DFT results

Compound	Space group	System	Functional	Result
ordered V₄Mo₀.₅W₀.₅Al	I4/mmm	-	PBEsol	longitudinal speed of sound in a polycrystal 6.010 km/s; transverse speed of sound in a polycrystal 2.819 km/s; elastic Debye temperature 395.1 K
TaGaSeCl4	C2	-	LDA	formation energy -1.14 eV per atom
Al₅Bi₃Se₃	Pmm2	-	r²SCAN	hole mass (harmonic mean over directions) 0.130 m_e
Sr₃CaRuN₄	P1	-	HSE06	volume 17.5 Å³ per atom
AlPTe3Se	P1	-	r²SCAN	volume 32.4 Å³ per atom
Mg2Zn3SSe4	R3m	-	r²SCAN	lowest optical phonon at the zone centre (negative if imaginary) 37.42 cm⁻¹
ordered MgS₀.₅Se₀.₅	P-4m2	under uniaxial strain of -1.2% in the [001] direction	vdW-DF2	volume 26.1 Å³ per atom
Na₂SrGeI₆	R3	-	PBEsol	formation energy -1.26 eV per atom
In₂SiS	R-3m	-	HSE06	density of states within about 0.2 eV of the Fermi level 0.333 states/eV per atom; mean Fermi velocity 9.374 10⁵ m/s
CsScS₂	P6₃/mmc	under 3 GPa pressure	r²SCAN	volume 24.5 Å³ per atom
ordered In₀.₅Al₀.₅Sb	R3m	+1.6% strain along the [11-20] axis, no transverse cell relaxation	r²SCAN	energy relative to the unstrained cell 2.252 meV/atom; uniaxial stress, positive in tension 1.377 GPa
Cd2PbSSeTe	I4mm	-	PBEsol	density of states within about 0.2 eV of the Fermi level 0.266 states/eV per atom; shear modulus (Hill average) 24.09 GPa; Young's modulus (Hill average) 63.72 GPa; elastic constant C11 89.58 GPa; elastic constant C12 52.62 GPa; elastic constant C13 37.99 GPa